Simulation summary

Crystal; System; Method; Remark; Mo 3d5/2 binding energy (referenced to the Fermi level, calibrated to one measured line) [eV]; Mo 3d5/2 BE shift from the substrate signal [eV]
pristine Mo(110); "surface Mo atom (bonded to 10 Mo, and to 2 C and Ru of the adsorbate; 0.1 Å above the adsorbate-free surface's top heavy atom; one of 2 alike) beside intact adsorbed (2,4-dimethylpentadienyl)(ethylcyclopentadienyl)ruthenium, surface concentration Γ = 0.89 nm⁻²"; PBEsol ΔSCF on r2SCAN+rVV10 geometries; "its lab check passed, but had no case like this; partly dissociated, with a bond stretched by over 18%"; 227.88; -0.01